First-principles data

When a substitutional Na impurity at the Si site (NaSi) in A15 trichromium silicide (1 in 8) is calculated with DFT-r2SCAN, the substitution energy is 6.7 eV.
We ran DFT (LDA) on the (11-20) Ba2PdSe surface (space group No. 166) (9.1 Å film) and found that its theoretical smallest direct gap is 0.718 eV.
We ran HSE03 on a free-standing 2D crystal of HfTaSe (space group No. 129) (2 layers) and found that its work function is 4.0 eV.
When a free-standing 2D crystal of calcium hydride iodide (space group No. 129) (1 layer) is calculated with TASK, the theoretical smallest direct gap is 5.333 eV.
When the (100) LaSnSe surface (space group No. 139) (8.4 Å film) is calculated with DFT-HSE06 (remark: doubtful: it includes the strain energy of another functional's geometry), the surface energy is 0.8 J/m2.
When Sb substituting for Si (site 1 of 4) in SiO2 (space group P1) (1 in 16) is calculated with DFT-r2SCAN, the net spin moment of the cell is 1 μB and the largest spin moment on one atom is 0.248 μB.
When a free-standing 2D crystal of PtSe4 is calculated with DFT-HSE06, the theoretical widest gap near the Fermi level is 0.245 eV and the theoretical gap between filled and empty levels is 0.245 eV.
We ran sX-LDA on the (001) BaMgO2 surface (space group No. 62) (12.0 Å film) and found that its ionization energy is 5.9 eV.
We ran PBEsol+D3 on a substitutional P impurity at the O site (PO) (next to 1 Al) in tricalcium aluminate (space group No. 139) (1 in 30) and found that its theoretical widest gap near the Fermi level is 2.319 eV and its theoretical gap between filled and empty levels is 0.000 eV.
When a sheet of TiSn2S6 (space group P-31m) (1 layer) is calculated with HSE06+D3, the theoretical band gap is 1.4 eV.
When TiV4W (space group No. 216) is calculated with DFT-r2SCAN, the density of states within about 0.4 eV of the Fermi level is 1.400 states/eV per atom.
We ran DFT (LDA) on the (010) zirconia surface (space group No. 12) (7.4 Å film) and found that its ionization energy is 6.6 eV.
When YRuIrSi2 (space group No. 119) is calculated with DFT-HSE06, the density of states within about 0.4 eV of the Fermi level is 0.262 states/eV per atom, the shear modulus (Hill average) is 113.4 GPa, the Young's modulus (Hill average) is 280.7 GPa, the elastic constant C11 is 339.9 GPa, the elastic constant C12 is 127.7 GPa and the elastic constant C13 is 97.41 GPa.
When the (100) surface of IrPd2Zn5 (space group I4/mmm) (9.7 Å film) is calculated with r²SCAN+D3(BJ) (remark: doubtful), the density of states within about 0.2 eV of the Fermi level is 0.362 states/eV per atom.
We ran AM05 on a substitutional Mg impurity at the Mn site (Mg_Mn) in NbVMn2 (space group No. 123) (25% Mg) and found that its density of states within about 0.4 eV of the Fermi level is 0.819 states/eV per atom.
When the (100) BaAg2SiSe2Te2 surface (space group No. 5) (3.7 Å film) is calculated with DFT-HSE06, the surface energy is 0.2 J/m2.
We ran PET-OMat-S (machine-learned potential) on the (001) Zr2Ni7 surface (space group No. 12) (17.9 Å film) and found that its surface energy is 2.1 J/m2.
When Cu substituting for Hg (next to 1 Se and 3 Te) in CdHg3SeTe3 (space group Amm2) (1 in 12) is calculated with DFT-r2SCAN, the substitution energy is 0.5 eV.
We ran DFT-r2SCAN on a substitutional Sn impurity at the Al site (SnAl) (14-fold site) in LuMn4Al8 (space group No. 12) (1 in 16) and found that its substitution energy is 0.9 eV.
We ran DFT-HSE06 on the (010) surface of RuAgO4 (space group P-1) (14.4 Å film) (remark: doubtful: it includes the strain energy of another functional's geometry) and found that its surface energy is 0.2 J/m2.
We ran r²SCAN+SOC on a neutral Mg-on-Cd antisite defect (MgCd) (site 2 of 5) in MgCd5HgTe7 (space group No. 1) (28-atom cell, from the pure elements) (remark: doubtful: it includes the strain energy of another functional's geometry) and found that its defect formation energy is -1.0 eV.
We ran DFT-PBEsol on a substitutional Ge impurity at the In site (GeIn) in CuHg2InS4 (space group No. 31) (1 in 4) and found that its substitution energy is 1.4 eV.
When Ni2GaSi (space group No. 123) is calculated with MACE-MPA-0 (machine-learned potential), the shear modulus (Hill average) is 32.20 GPa, the Young's modulus (Hill average) is 90.25 GPa, the elastic constant C11 is 183.6 GPa, the elastic constant C12 is 144.0 GPa, the elastic constant C13 is 141.3 GPa and the elastic constant C33 is 159.6 GPa.
When the (110) V2MoSi surface (space group No. 40) (3.8 Å film) is calculated with DFT-PBEsol, the work function is 4.2 eV.